First-principles data

The Ta<sub>Ti</sub> defect (15-fold site) in Co<sub>7</sub>Nb<sub>4</sub>Ti<sub>2</sub> (space group R3m) (1 of 8 replaced) was studied in PBEsol, where its D(E) averaged from about 0.4 eV below to about 0.4 eV above E<sub>F</sub> equals 1.247 states/eV per atom, its spin polarization around the Fermi energy equals -5.03 % and its maximum site-projected spin moment equals 0.726 μ_B. Within PBEsol, Hf3Pt2NiAl3 (space group P-62m) is found to have a D(E) averaged from about 0.4 eV below to about 0.4 eV above E<sub>F</sub> of 0.371 states/eV per atom, a VRH shear modulus G of 82.85 GPa, an aggregate Young's modulus Y (VRH) of 213.7 GPa, an elastic stiffness constant C<sub>11</sub> of 275.8 GPa, an elastic stiffness constant C<sub>12</sub> of 102.0 GPa and an elastic stiffness constant C<sub>13</sub> of 137.8 GPa. The V<sub>Ba</sub> (q = 0) defect in CuBa<sub>2</sub>O<sub>2</sub>F<sub>2</sub> (space group I4/mmm) (calculated in a cell of 35 atoms) was studied in r²SCAN+SOC, where its D(E) averaged from about 0.4 eV below to about 0.4 eV above E<sub>F</sub> equals 0.222 states/eV per atom. The V<sub>Ag</sub> (q = 0) defect (next to 9 Ag and 3 Al) in Al<sub>5</sub>Cu<sub>5</sub>Ag<sub>2</sub> (space group P3m1) (calculated in a cell of 48 atoms) was studied in r²SCAN, where its D(E) averaged from about 0.4 eV below to about 0.4 eV above E<sub>F</sub> equals 0.306 states/eV per atom.